Simulation summary

Within r2SCAN+rVV10, the (230) surface of Zn5In2Sn5N12 (Pc) (remark: may be polar) is found to have a surface energy of 1.75 J/m2.